Formula	Symmetry	System	Theory	Remark	Surface energy [J/m²]
CdGa6As4Se4	F-43m	(110) surface	r2SCAN+rVV10	-	0.75
gallium arsenate (GaAsO₄)	Cmmm, orthorhombic	(100) face	r2SCAN	-	0.54
Lu5Ir3	P63/mcm	(0001) surface, another cut	r2SCAN	-	1.15
NiRuAl₂	Fm3̄m, cubic	(110) face, no spin	r2SCAN	-	2.05
CaY2ReIrH12	R3m	(01-15) surface	r2SCAN	may be polar	0.76
indium nitride (InN)	R3m, rhombohedral	(112̄0) face	r2SCAN	-	1.53
Cs₃AsTe₄	Pnma, orthorhombic	(013) face	r2SCAN+rVV10	-	0.26
NbZn₂Ga	Cmcm, orthorhombic	(021) face	r2SCAN	-	1.37
Mn₅Sn₇	I4mm, tetragonal	(001) face	r2SCAN	-	0.71
NbP2	C2/m	(111) surface	PBEsol	-	1.64
divanadium carbide (V₂C)	P4₂/mnm, tetragonal	(110) face	r2SCAN	-	2.99
zinc silicon arsenide (ZnSiAs₂)	P4̄m2, tetragonal	(001) face	r2SCAN+rVV10	-	0.87
Ag₂ScInS₄	Imma, orthorhombic	(010) face	r2SCAN	-	0.53
Ga₄SbAs₃	P4̄3m, cubic	(111) face	r2SCAN+rVV10	may be polar	0.99
Zr₅Cu₄	I4/mmm, tetragonal	(001) face	r2SCAN	-	1.83
CsInBiSb₃	Pnma, orthorhombic	(103) face	r2SCAN+rVV10	-	0.50
ZnNiO₂	P4/mmm, tetragonal	(110) face	r2SCAN+U	-	0.98
half-Heusler TaCoSn	F4̄3m, cubic	(111) face, no spin	r2SCAN+rVV10	may be polar	2.57
YAlO	P4/nmm, tetragonal	(001) face	r2SCAN	-	1.01
Co₃RhSn₃Ge₃Te₆	R3, rhombohedral	(101̄1) face, no spin	r2SCAN	-	0.70
Y₄ZrRuRhN	C2, monoclinic	(311̄) face	r2SCAN	-	1.37
U₈TiMo₂Ru	Pmmm, orthorhombic	(112) face	LDA	-	2.47
Zn₂GeSiSb₄	I4̄, tetragonal	(121) face	r2SCAN	-	0.63
Gd2Ge2O7	P1	(102) surface	r2SCAN	perhaps lowered by a distortion	1.06